First-principles data

Fe3Zn3C (Pbcm) by DFT (PBEsol) -> largest atomic moment 1.79 μB, magnetisation 0.68 T, size of the spin polarisation at Fermi level 32 %, lead of parallel spins over the best other order 5 meV per magnetic atom
Cr4InGeC2 (P63/mmc), (10-14) surface by DFT (r2SCAN) -> work function 4.25 eV
NiMn2O6 (nickel manganese oxide) (P-31m) by r2SCAN+U+rVV10 -> largest atomic moment 2.66 μB, magnetisation 0.76 T, lead of parallel spins over the best other order 1 meV per magnetic atom
AuInHfO5 (C2/c) by DFT (r2SCAN) -> calculated band gap 2.00 eV
EuCo2C2 (europium cobalt carbide) (I4/mmm) by DFT (r2SCAN) -> bulk modulus 157 GPa
manganese trifluoride (MnF3) (C2/c), u: 6.0, double counting: following, bands: r2scan, kelvin: 600 by r2SCAN+DMFT at 600 K with U = 6 eV, paramagnetic -> paramagnet's gap by DMFT 2.3 eV, paramagnet's largest lasting local moment along one axis by DMFT 3.91 μB, largest instantaneous local moment along one axis by DMFT 3.96 μB
BiSi2Se6 (P63/mcm) by r2SCAN+rVV10 -> volume 26.4 Å³/atom
murdochite-type PbCu6O8 by r2SCAN+U -> bulk modulus 140 GPa
SrInRuO5 (strontium indium ruthenium oxide) (P-1) by DFT (r2SCAN) -> density 5.40 g/cm³, energy above competing phases 74 meV/atom, cohesive energy 4.95 eV/atom
Si3BP5 (P3m1) by r2SCAN+rVV10 -> formation energy -0.14 eV/atom
RuIrTeO6 (P21) by r2SCAN+rVV10 -> largest atomic moment 0.64 μB, magnetisation 0.00 T, size of the spin polarisation at Fermi level 0.00 %
MnGeTeO6 (Pna21) by r2SCAN+U+rVV10 -> net magnetic moment 0.00 μB/atom